PdAu2SrGe [Imm2] by PET-MAD-S 1.6 (machine-learned potential) (remark: doubtful: it relaxed to a cell whose proportions differ from the given one's by over 8%) -> bulk modulus 85 GPa
NiRuCa2Ge2 [P-4m2] by HSE06 -> bulk modulus 67 GPa
Ge2P3N [P2_1] by PBEsol -> bulk modulus 69 GPa
Al2LiHf3 [P4/mmm] by PBEsol -> bulk modulus 71 GPa